Calculated properties

CoSi (P2_13), Mo replacing Co (MoCo)
functional: DFT (r2SCAN)
remark: not checked against measurements
formation energy relative to that of Mo's most stable site (extreme Co-rich limit, where a native defect costs no energy): 1.42 eV
formation energy relative to that of Mo's most stable site (extreme Si-rich limit, where a native defect costs no energy): 0.00 eV
formation energy relative to that of Mo's most stable site (chemical potentials midway between their two extremes): 0.00 eV